| crystal | system | method | remark | result |
|---|---|---|---|---|
| low-density a-InGaZnO4 model with ρ = 5.24 g·cm⁻³ | O atom (bonded to 2 In and 2 Zn; 3.53 Å from the defect) at interstitial H (charge +1; as a hydroxyl; nearest metals Zn at 2.6 Å, Zn at 2.6 Å, In at 2.8 Å, In at 2.9 Å and Ga at 3.2 Å) | LAK on r²SCAN geometries | such values missed their lab check; a learned potential made the glass | ¹⁷O NMR quadrupolar coupling parameter C_Q 2.84 MHz |
| amorphous In-Zn oxide (In:Zn = 1:3) | O atom (bonded to 1 In and 3 Zn; 2.78 Å from the defect) at an O vacancy (charge 0; the missing O was bonded to 1 In and 3 Zn; nearest metals Zn at 1.4 Å, Zn at 1.8 Å, In at 2.0 Å, Zn at 2.5 Å and Zn at 3.1 Å) | r²SCAN | such values missed their lab check; a learned potential made the glass; the structure isn't a minimum in HSE06 | ¹⁷O NMR quadrupolar coupling parameter C_Q 1.91 MHz; asymmetry parameter of the nuclear quadrupole interaction 0.13 |
| amorphous mixed oxide of indium, gallium and zinc in the atomic proportions 3:1:2 | O atom (bonded to 2 In and 1 Ga; 3.79 Å from the defect) at an O vacancy holding two H (charge 0; as two H on metals; the missing O was bonded to 2 In and 1 Ga; nearest metals Ga at 1.8 Å, In at 2.1 Å, In at 2.4 Å, Ga at 3.4 Å and Zn at 3.5 Å) | LAK on r²SCAN geometries | such values missed their lab check; a learned potential made the glass; the sign means little, as η is near 1 | ¹⁷O NMR quadrupolar coupling parameter C_Q -4.89 MHz |
| a-In-Zn-O (cation ratio In:Zn = 2:1) | O atom (bonded to 1 In and 2 Zn at 1.88 to 2.07 Å), quenched structure 2, no defects | LAK on r²SCAN geometries | such values missed their lab check; a learned potential made the glass; the sign means little, as η is near 1 | ¹⁷O NMR quadrupolar coupling parameter C_Q 2.16 MHz |
| a-In-Ga-O (cation ratio In:Ga = 1:1) | O atom (bonded to 1 In and 3 Ga at 1.90 to 2.26 Å), quenched structure 1, no defects | r²SCAN | such values missed their lab check; a learned potential made the glass | ¹⁷O NMR quadrupolar coupling parameter C_Q -3.55 MHz; asymmetry parameter of the nuclear quadrupole interaction 0.59 |
| a-In-Ga-O (cation ratio In:Ga = 3:1) | O atom (bonded to 1 In and 2 Ga; 3.44 Å from the defect) at an O vacancy holding one H (charge +1; as H on metal; the missing O was bonded to 1 In and 2 Ga; nearest metals Ga at 1.8 Å, Ga at 2.2 Å, In at 2.3 Å, In at 3.2 Å and Ga at 3.2 Å) | HSE06 on r²SCAN geometries | such values missed their lab check; a learned potential made the glass | ¹⁷O NMR quadrupolar coupling parameter C_Q 6.33 MHz |
| amorphous mixed oxide of indium, gallium and zinc in the atomic proportions 5:1:6 | O atom (bonded to 4 In; 3.49 Å from the defect) at an O vacancy (charge +2; the missing O was bonded to 3 In and 1 Zn; nearest metals In at 2.4 Å, In at 2.5 Å, Zn at 2.7 Å, In at 2.9 Å and Zn at 3.1 Å) | r²SCAN | such values missed their lab check; a learned potential made the glass | ¹⁷O NMR quadrupolar coupling parameter C_Q 2.31 MHz; asymmetry parameter of the nuclear quadrupole interaction 0.24 |
| amorphous mixed oxide of indium, gallium and zinc in the atomic proportions 1:1:4 | O atom (bonded to 1 Ga and 3 Zn; 2.83 Å from the defect) at an O vacancy (charge +2; the missing O was bonded to 1 In and 3 Zn; nearest metals Zn at 1.9 Å, Zn at 2.1 Å, In at 2.2 Å, Zn at 2.5 Å and Zn at 3.6 Å) | LAK on r²SCAN geometries | such values missed their lab check; a learned potential made the glass | ¹⁷O NMR quadrupolar coupling parameter C_Q -3.82 MHz |
| amorphous mixed oxide of indium, gallium and zinc in the atomic proportions 2:1:1 | O atom (bonded to 1 In, 1 Ga and 2 Zn at 1.87 to 2.18 Å), quenched structure 1, no defects | r²SCAN | such values missed their lab check; a learned potential made the glass | ¹⁷O NMR quadrupolar coupling parameter C_Q -1.87 MHz; asymmetry parameter of the nuclear quadrupole interaction 0.75 |
| amorphous In-Ga-Zn oxide (In:Ga:Zn = 1:3:2) | O atom (of a hydroxyl; neighbours Ga at 1.90 Å (which has 4 O), Zn at 2.00 Å (4 O); H at 0.975 Å; 0.97 Å from the defect) at an O vacancy holding two H (charge +2; as one H on metal and a hydroxyl; the missing O was bonded to 2 Ga and 1 Zn; nearest metals Ga at 1.9 Å, Ga at 2.0 Å, Zn at 2.9 Å, Ga at 3.3 Å and Ga at 3.3 Å) | r²SCAN | such values missed their lab check; a learned potential made the glass; the sign means little, as η is near 1 | ¹⁷O NMR quadrupolar coupling parameter C_Q 6.63 MHz; asymmetry parameter of the nuclear quadrupole interaction 0.81 |
| a-Ga-Zn-O (cation ratio Ga:Zn = 1:2) | O atom (bonded to 4 Zn at 1.91 to 2.07 Å), quenched structure 1, no defects | r²SCAN | such values missed their lab check; a learned potential made the glass | ¹⁷O NMR quadrupolar coupling parameter C_Q 2.30 MHz; asymmetry parameter of the nuclear quadrupole interaction 0.37 |
| amorphous mixed oxide of indium, gallium and zinc in the atomic proportions 2:1:3 | O atom (bonded to 3 In and 1 Ga; 3.50 Å from the defect) at interstitial H (charge -1; as a hydroxyl; nearest metals Zn at 2.4 Å, Ga at 2.5 Å, In at 2.7 Å, In at 2.7 Å and In at 2.7 Å) | LAK on r²SCAN geometries | such values missed their lab check; a learned potential made the glass; metals trap two of the electrons, and in HSE06 such forms are almost never as stable as charge +1; includes a lasting rearrangement of the glass; the sign means little, as η is near 1 | ¹⁷O NMR quadrupolar coupling parameter C_Q 2.68 MHz |
| a-Ga-Zn-O (cation ratio Ga:Zn = 1:5) | O atom (bonded to 1 Ga and 3 Zn at 1.90 to 2.16 Å), quenched structure 2, no defects | r²SCAN with semicore states | such values missed their lab check; a learned potential made the glass | ¹⁷O NMR quadrupolar coupling parameter C_Q -2.90 MHz |
| amorphous Ga-Zn oxide (Ga:Zn = 5:1) | O atom (bonded to 3 Ga and 1 Zn; 1.98 Å from the defect) at an O vacancy holding one H (charge +1; as H on metal; the missing O was bonded to 3 Ga; nearest metals Ga at 1.8 Å, Ga at 2.0 Å, Ga at 2.0 Å, Zn at 3.2 Å and Ga at 3.4 Å) | r²SCAN | such values missed their lab check; a learned potential made the glass; includes a lasting rearrangement of the glass | ¹⁷O NMR quadrupolar coupling parameter C_Q 2.03 MHz; asymmetry parameter of the nuclear quadrupole interaction 0.76 |
| amorphous mixed oxide of indium, gallium and zinc in the atomic proportions 4:2:3 | O atom (of a hydroxyl; neighbours Zn at 2.10 Å (which has 4 O), In at 2.16 Å (6 O), In at 2.25 Å (6 O); H at 0.989 Å; 0.99 Å from the defect) at interstitial H (charge +1; as a hydroxyl; nearest metals Zn at 2.4 Å, Zn at 2.5 Å, Ga at 2.6 Å, In at 2.7 Å and In at 2.8 Å) | HSE06 on r²SCAN geometries | such values missed their lab check; a learned potential made the glass | ¹⁷O NMR quadrupolar coupling parameter C_Q -4.58 MHz; asymmetry parameter of the nuclear quadrupole interaction 0.39 |
| amorphous mixed oxide of indium, gallium and zinc in the atomic proportions 1:2:1 | O atom (bonded to 3 Ga; to 3 Ga and 1 Zn without the defect; 3.59 Å from the defect) at an O vacancy holding two H (charge +2; as one H on metal and a hydroxyl; the missing O was bonded to 2 In, 1 Ga and 1 Zn; nearest metals Zn at 2.0 Å, Ga at 2.1 Å, In at 2.5 Å, In at 2.9 Å and Ga at 3.2 Å) | r²SCAN | such values missed their lab check; a learned potential made the glass | ¹⁷O NMR quadrupolar coupling parameter C_Q 3.78 MHz; asymmetry parameter of the nuclear quadrupole interaction 0.67 |
| amorphous Ga-Zn oxide (Ga:Zn = 1:1) | O atom (bonded to 2 Ga and 1 Zn; to 2 Ga without the defect; 3.07 Å from the defect) at interstitial H (charge -1; as H on metal; nearest metals Zn at 1.6 Å, Ga at 2.6 Å, Zn at 2.6 Å, Zn at 3.0 Å and Ga at 3.1 Å) | r²SCAN | such values missed their lab check; a learned potential made the glass; usually not the lowest form at this charge; the sign means little, as η is near 1 | ¹⁷O NMR quadrupolar coupling parameter C_Q 4.97 MHz; asymmetry parameter of the nuclear quadrupole interaction 0.96 |
| amorphous Ga2O3 | O atom (bonded to 3 Ga; 3.14 Å from the defect) at an O vacancy holding two H (charge 0; as two H on metals; the missing O was bonded to 3 Ga; nearest metals Ga at 1.8 Å, Ga at 1.8 Å, Ga at 2.5 Å, Ga at 3.1 Å and Ga at 3.5 Å) | r²SCAN | such values missed their lab check; a learned potential made the glass | ¹⁷O NMR quadrupolar coupling parameter C_Q 6.13 MHz; asymmetry parameter of the nuclear quadrupole interaction 0.21 |
| amorphous In2O3 | O atom (bonded to 4 In; 3.79 Å from the defect) at an O vacancy (charge +2; the missing O was bonded to 3 In; nearest metals In at 2.5 Å, In at 2.7 Å, In at 2.8 Å, In at 2.9 Å and In at 3.6 Å) | HSE06 on r²SCAN geometries | such values missed their lab check; a learned potential made the glass | ¹⁷O NMR quadrupolar coupling parameter C_Q -2.68 MHz |
| a-In-Zn-O (cation ratio In:Zn = 1:1) | O atom (bonded to 1 In and 3 Zn; 2.90 Å from the defect) at an O vacancy holding one H (charge +1; as H on metal; the missing O was bonded to 1 In and 3 Zn; nearest metals Zn at 1.9 Å, In at 1.9 Å, Zn at 2.1 Å, Zn at 2.6 Å and Zn at 3.3 Å) | r²SCAN | such values missed their lab check; a learned potential made the glass; the sign means little, as η is near 1 | ¹⁷O NMR quadrupolar coupling parameter C_Q -2.14 MHz; asymmetry parameter of the nuclear quadrupole interaction 0.96 |
| a-Ga-Zn-O (cation ratio Ga:Zn = 2:1) | O atom (bonded to 3 Ga; 3.67 Å from the defect) at an O vacancy (charge +2; the missing O was bonded to 3 Ga; nearest metals Ga at 2.2 Å, Ga at 2.2 Å, Ga at 2.8 Å, Ga at 3.3 Å and Zn at 3.4 Å) | r²SCAN | such values missed their lab check; a learned potential made the glass; includes a lasting rearrangement of the glass | ¹⁷O NMR quadrupolar coupling parameter C_Q 4.71 MHz; asymmetry parameter of the nuclear quadrupole interaction 0.32 |
| amorphous mixed oxide of indium, gallium and zinc in the atomic proportions 2:1:2 | O atom (bonded to 2 In, 1 Ga and 1 Zn at 1.91 to 2.32 Å), quenched structure 2, no defects | LAK on r²SCAN geometries | such values missed their lab check; a learned potential made the glass; the sign means little, as η is near 1 | ¹⁷O NMR quadrupolar coupling parameter C_Q 2.54 MHz |
| amorphous mixed oxide of indium, gallium and zinc in the atomic proportions 2:2:1 | O atom (bonded to 3 In at 2.07 to 2.11 Å), quenched structure 8, no defects | HSE06 on r²SCAN geometries | such values missed their lab check; a learned potential made the glass | ¹⁷O NMR quadrupolar coupling parameter C_Q 3.63 MHz |
| amorphous mixed oxide of indium, gallium and zinc in the atomic proportions 10:1:1 | O atom (neighbours In at 2.06 Å (which has 5 O), In at 2.08 Å (4 O), In at 2.11 Å (5 O); 2.64 Å from the defect) at interstitial H (charge -1; as H on metal; nearest metals In at 1.9 Å, In at 2.2 Å, In at 2.6 Å, In at 3.2 Å and In at 3.3 Å) | HSE06 on r²SCAN geometries | such values missed their lab check; a learned potential made the glass; usually not the lowest form at this charge | ¹⁷O NMR quadrupolar coupling parameter C_Q 5.80 MHz; asymmetry parameter of the nuclear quadrupole interaction 0.71 |